| Formula | Space group | Case | Method | Remark | ¹⁷O principal hyperfine coupling constant (smallest in magnitude) [MHz] | ¹⁷O HFC principal value A_ii (second largest in magnitude) [MHz] | Largest-magnitude principal value of the ¹⁷O hyperfine tensor [MHz] | Core-polarisation term of the isotropic ¹⁷O HFCC [MHz] |
|---|---|---|---|---|---|---|---|---|
| HfO2 (hafnium(IV) oxide) | Pca2_1, No. 29 | In-for-Hf substitution (InHf), charge -2, spin 1/2, about C1 symmetry, nucleus: O with 3 Hf at 2.08 to 2.17 Å, 2.53 Å from the atom with the most spin | HSE | this charge is never the stable one; the electron may be partly the host's own | -52.6 | -53.0 | -67.4 | 2.81 |
| HfSiO4 | I41/amd | La on Hf's site next to a vacancy of O, charge 0, spin 1/2, about Cs symmetry, nucleus: O with 1 Si at 1.61 Å and 2 Hf at 2.21 to 2.25 Å, 1.61 Å from the atom with the most spin | HSE | this charge is never the stable one | -43.0 | -44.4 | -86.1 | 10.3 |
| beta-gallium sesquioxide | C2/m, No. 12 | vacancy–In complex (VGa–InGa), charge -1, spin 1, on the Ga site with 4 O at a mean 1.84 Å and the Ga site with 6 O at a mean 2.00 Å, about Cs symmetry, nucleus: O with 2 Ga at 1.98 Å, with the most spin | HSE | - | 43.2 | 44.3 | -159 | 58.0 |
| α-Al2O3 | R-3c | Mg on Al's site next to Si on Al's site, charge -1, spin 1/2, about C1 symmetry, nucleus: O with 3 Al at 1.79 to 1.92 Å, 2.35 Å from the atom with the most spin | HSE | this charge is never the stable one | -94.6 | -94.8 | -135 | 9.23 |
| rock-salt magnesium monoxide | - | Ti–Na complex (TiMg–NaMg), charge -1, spin 1, about C2v symmetry, nucleus: O with 4 Mg at 2.01 to 2.10 Å, 1 Ti at 2.13 Å and 1 Na at 2.23 Å, 2.13 Å from the atom with the most spin, mean of 2 alike | HSE | - | -2.55 | 3.25 | 4.10 | 0.57 |
| alpha-quartz SiO2 | P3221 | Sn on Si's site next to interstitial Cu, charge +2, spin 1/2, about C1 symmetry, nucleus: O with 2 Si at 1.68 Å and 1 Cu at 1.91 Å, 1.91 Å from the atom with the most spin | HSE | - | -20.4 | -20.4 | -48.6 | 6.43 |